## (111)-oriented CaF2-type CoSi2 surface, 9.2 Å film
DFT-PBE results
work function: 5.16 eV
experimental value: CoSi2 (Fm-3m): work function 4.4 eV

## (100)-oriented face-centered tetragonal In surface, 15.4 Å film
DFT-PBEsol results
work function: 3.95 eV
experimental value: In (I4/mmm): work function 4.09 eV (polycrystal, photoelectric effect)